compound & space group & case & functional & remark & result \\
\hline
alpha-NbO2 & I41/a & interstitial Ag & r²SCAN & this charge state isn't settled & Bader charge of the Ag atom (defect charge +3) 0.61 e \\
tetragonal barium titanium oxide & - & Ag$_{Ti}$ & r²SCAN & the perfect host is probably unstable at 0 K; this charge state isn't settled & Bader charge of the Ag atom (defect charge -1) 1.23 e \\
HfSiO4 & I41/amd & Ag on Si's site & r²SCAN & - & Bader charge of the Ag atom (defect charge +1) 1.18 e; Bader charge of the Ag atom (defect charge 0) 1.32 e; Bader charge of the Ag atom (defect charge -1) 1.21 e; Bader charge of the Ag atom (defect charge -2) 0.98 e; Bader charge of the Ag atom (defect charge -3) 0.61 e \\